Simulation summary

Q: What does r²SCAN give for Hf2MgO5 (Cmcm, No. 63)?
A: The B/G is 2.33, the longitudinal acoustic velocity is 5.91 km s⁻¹, the vt is 3.08 km s⁻¹, the Debye velocity is 3.45 km s⁻¹, the Debye temperature is 434 K and the glass limit of κ_lat is 1.2 W/m-K.

Q: What does r²SCAN give for Al3Mo12Si (Pmmm, No. 47) (remark: metallic, and in good metals electrons carry most of the heat)?
A: The B/G is 1.81, the longitudinal acoustic velocity is 6.94 km s⁻¹, the vt is 3.92 km s⁻¹, the Debye velocity is 4.36 km s⁻¹, the Debye temperature is 526 K and the glass limit of κ_lat is 1.4 W/m-K.

Q: What does r²SCAN give for beta-SnNa?
A: The B/G is 1.61, the longitudinal acoustic velocity is 2.98 km s⁻¹, the vt is 1.74 km s⁻¹, the Debye velocity is 1.93 km s⁻¹, the Debye temperature is 185 K and the glass limit of κ_lat is 0.37 W/m-K.

Task: estimate the r²SCAN+rVV10 result for KAuCl4 (P21/c).
Answer: B/G 2.46, longitudinal acoustic velocity 2.53 km s⁻¹, vt 1.30 km s⁻¹, Debye velocity 1.45 km s⁻¹, Debye temperature 144 K and glass limit of κ_lat 0.32 W/m-K

Q: What does r²SCAN give for ScSi4B18C (C2/m, No. 12)?
A: The B/G is 1.20, the longitudinal acoustic velocity is 12.2 km s⁻¹, the vt is 7.65 km s⁻¹, the Debye velocity is 8.42 km s⁻¹, the Debye temperature is 1180 K and the glass limit of κ_lat is 3.4 W/m-K.

Q: What does r²SCAN give for Th3Si2 (P4/mbm, No. 127) (remark: metallic, and in good metals electrons carry most of the heat)?
A: The B/G is 1.77, the longitudinal acoustic velocity is 4.08 km s⁻¹, the vt is 2.32 km s⁻¹, the Debye velocity is 2.57 km s⁻¹, the Debye temperature is 260 K and the glass limit of κ_lat is 0.56 W/m-K.

Task: estimate the r²SCAN result for InAg8 (I4/mmm, No. 139) (remark: metallic, and in good metals electrons carry most of the heat).
Answer: B/G 3.58, longitudinal acoustic velocity 3.66 km s⁻¹, vt 1.65 km s⁻¹, Debye velocity 1.86 km s⁻¹, Debye temperature 212 K and glass limit of κ_lat 0.57 W/m-K

Task: estimate the r²SCAN result for Ni6AlGe (P4/mmm) (remark: metallic, and in good metals electrons carry most of the heat).
Answer: B/G 2.02, longitudinal acoustic velocity 6.39 km s⁻¹, vt 3.49 km s⁻¹, Debye velocity 3.89 km s⁻¹, Debye temperature 521 K and glass limit of κ_lat 1.5 W/m-K

Q: What does r²SCAN+rVV10 give for Cd2Eu2As3 (C2/m, No. 12) (remark: metallic, and in good metals electrons carry most of the heat)?
A: The B/G is 1.67, the longitudinal acoustic velocity is 3.70 km s⁻¹, the vt is 2.14 km s⁻¹, the Debye velocity is 2.37 km s⁻¹, the Debye temperature is 242 K and the glass limit of κ_lat is 0.52 W/m-K.

Task: estimate the r²SCAN result for GaAuLa2 (Amm2, No. 38) (remark: metallic, and in good metals electrons carry most of the heat).
Answer: B/G 3.95, longitudinal acoustic velocity 3.07 km s⁻¹, vt 1.34 km s⁻¹, Debye velocity 1.51 km s⁻¹, Debye temperature 148 K and glass limit of κ_lat 0.35 W/m-K

Task: estimate the r²SCAN result for Ba2ZnGa7 (P-4m2) (remark: metallic, and in good metals electrons carry most of the heat).
Answer: B/G 1.61, longitudinal acoustic velocity 3.99 km s⁻¹, vt 2.32 km s⁻¹, Debye velocity 2.58 km s⁻¹, Debye temperature 273 K and glass limit of κ_lat 0.61 W/m-K

Task: estimate the r²SCAN result for Ga3MoTi4 (I4/mmm, No. 139) (remark: metallic, and in good metals electrons carry most of the heat).
Answer: B/G 2.83, longitudinal acoustic velocity 5.64 km s⁻¹, vt 2.76 km s⁻¹, Debye velocity 3.10 km s⁻¹, Debye temperature 370 K and glass limit of κ_lat 1.0 W/m-K

Task: estimate the r²SCAN result for K2PdF6 (P-3m1).
Answer: B/G 2.04, longitudinal acoustic velocity 3.78 km s⁻¹, vt 2.06 km s⁻¹, Debye velocity 2.30 km s⁻¹, Debye temperature 280 K and glass limit of κ_lat 0.74 W/m-K

Task: estimate the r²SCAN+rVV10 result for BaSb2S4 (Cmcm, No. 63).
Answer: B/G 2.40, longitudinal acoustic velocity 4.50 km s⁻¹, vt 2.33 km s⁻¹, Debye velocity 2.60 km s⁻¹, Debye temperature 263 K and glass limit of κ_lat 0.58 W/m-K

Task: estimate the r²SCAN result for Ir9FeZr2 (P4/mmm, No. 123) (remark: metallic, and in good metals electrons carry most of the heat).
Answer: B/G 1.87, longitudinal acoustic velocity 5.26 km s⁻¹, vt 2.94 km s⁻¹, Debye velocity 3.27 km s⁻¹, Debye temperature 396 K and glass limit of κ_lat 1.0 W/m-K

Task: estimate the r²SCAN result for Y15GdO24 (C2, No. 5).
Answer: B/G 2.26, longitudinal acoustic velocity 6.74 km s⁻¹, vt 3.55 km s⁻¹, Debye velocity 3.97 km s⁻¹, Debye temperature 480 K and glass limit of κ_lat 1.3 W/m-K

Task: estimate the r²SCAN+rVV10 result for La8PTe4S3 (R-3m) (remark: metallic, and in good metals electrons carry most of the heat).
Answer: B/G 1.84, longitudinal acoustic velocity 4.44 km s⁻¹, vt 2.49 km s⁻¹, Debye velocity 2.77 km s⁻¹, Debye temperature 267 K and glass limit of κ_lat 0.55 W/m-K

Task: estimate the r²SCAN result for BaAgW2O8 (P-1).
Answer: B/G 2.13, longitudinal acoustic velocity 3.95 km s⁻¹, vt 2.12 km s⁻¹, Debye velocity 2.37 km s⁻¹, Debye temperature 284 K and glass limit of κ_lat 0.74 W/m-K

Q: What does r²SCAN give for YSc2P3 (Immm) (remark: metallic, and in good metals electrons carry most of the heat)?
A: The B/G is 1.46, the longitudinal acoustic velocity is 7.05 km s⁻¹, the vt is 4.22 km s⁻¹, the Debye velocity is 4.67 km s⁻¹, the Debye temperature is 510 K and the glass limit of κ_lat is 1.2 W/m-K.

Task: estimate the r²SCAN result for Ni3TaSe4 (P-43m, No. 215).
Answer: B/G 2.37, longitudinal acoustic velocity 3.23 km s⁻¹, vt 1.68 km s⁻¹, Debye velocity 1.88 km s⁻¹, Debye temperature 203 K and glass limit of κ_lat 0.48 W/m-K

Task: estimate the r²SCAN result for IrCuS4 (P21/c, No. 14) (remark: metallic, and in good metals electrons carry most of the heat).
Answer: B/G 1.82, longitudinal acoustic velocity 5.61 km s⁻¹, vt 3.16 km s⁻¹, Debye velocity 3.51 km s⁻¹, Debye temperature 417 K and glass limit of κ_lat 1.1 W/m-K

Task: estimate the r²SCAN+rVV10 result for Sr6RhPt (Amm2) (remark: metallic, and in good metals electrons carry most of the heat).
Answer: B/G 1.82, longitudinal acoustic velocity 2.86 km s⁻¹, vt 1.61 km s⁻¹, Debye velocity 1.79 km s⁻¹, Debye temperature 160 K and glass limit of κ_lat 0.30 W/m-K

Q: What does r²SCAN+rVV10 give for C4H12Br4CuN2 (C2/c, No. 15)?
A: The B/G is 3.03, the longitudinal acoustic velocity is 2.96 km s⁻¹, the vt is 1.42 km s⁻¹, the Debye velocity is 1.60 km s⁻¹, the Debye temperature is 205 K and the glass limit of κ_lat is 0.60 W/m-K.

Task: estimate the r²SCAN+U result for Rb3NiF7 (P4/mbm).
Answer: B/G 2.33, longitudinal acoustic velocity 3.48 km s⁻¹, vt 1.82 km s⁻¹, Debye velocity 2.03 km s⁻¹, Debye temperature 237 K and glass limit of κ_lat 0.61 W/m-K